First-principles data

We ran RPBE on Ga migration along the Σ5 (210)[001] symmetric tilt grain boundary in fcc Al (remark: the same calculation in r2SCAN missed its lab check; may depend on the cell's width) and found that its activation energy in the easiest direction minus the bulk's is -0.63 eV and its activation energy in the easiest direction minus the bulk's, plus the segregation energy is -0.82 eV.
We ran r2SCAN meta-GGA on Ir self-diffusion along the coherent interface of Ir(111) with Ru(0001) (matched at 1:1 surface cells, rotated by 0°, Ru strained by 0.5% and 0.5%) (remark: this method missed its lab check; an idealized interface; metastable, as the host can rebuild around the defect) and found that its activation energy in the easiest direction minus the bulk's is -0.04 eV.
When Ge diffusion in the Σ9 symmetric tilt grain boundary of fcc Au with (221) boundary plane and [1-10] tilt axis is calculated with DFT (PBEsol) (remark: the same calculation in r2SCAN missed its lab check; may depend on the cell's width), the activation energy in the easiest direction minus the bulk's is -0.33 eV and the activation energy in the easiest direction minus the bulk's, plus the segregation energy is -0.72 eV.
When Rh self-diffusion along the coincidence interface of Rh(111) with Si-terminated 3C-SiC(111) (matched at 4:3 surface cells, rotated by 30°, SiC strained by 0.7% and 0.7%) is calculated with DFT (PBEsol) (remark: the same calculation in r2SCAN missed its lab check; an idealized interface; metastable, as the host can rebuild around the defect; may depend on the cell's width), the activation energy in the easiest direction minus the bulk's is -0.72 eV.
When Al diffusion along the coincidence interface of Cu(111) with Ta-terminated WC-type TaN(0001) (matched at 4:3 surface cells, rotated by 30°, TaN strained by -0.6% and -0.6%) is calculated with DFT (PBEsol) (remark: the same calculation in r2SCAN missed its lab check; an idealized interface; may depend on the cell's width), the activation energy in the easiest direction minus the bulk's is -0.73 eV and the activation energy in the easiest direction minus the bulk's, plus the segregation energy is -0.83 eV.
When Ta diffusion along the Σ9 (221)[1-10] symmetric tilt grain boundary in fcc Cu is calculated with r2SCAN meta-GGA (remark: this method missed its lab check; may depend on the cell's width), the activation energy in the easiest direction minus the bulk's is -0.67 eV and the activation energy in the easiest direction minus the bulk's, plus the segregation energy is -0.98 eV.
When O diffusion along the coincidence interface of Mo(110) with Ti-terminated TiN(111) (matched at 14:13 surface cells, rotated by 0.8°, TiN strained by 0.2% and -2.7%) is calculated with RPBE (remark: the same calculation in r2SCAN missed its lab check; an idealized interface; the saddle lies below the minimum in this method, so it's no true barrier), the activation energy in the easiest direction minus the bulk's is 1.65 eV and the activation energy in the easiest direction minus the bulk's, plus the segregation energy is -1.41 eV.